First-principles data

DFT (r2SCAN) gives WCo3 [P-6m2] (remark: has imaginary modes) a most negative phonon frequency of -48 1/cm and a highest lattice vibrational frequency of 269 1/cm.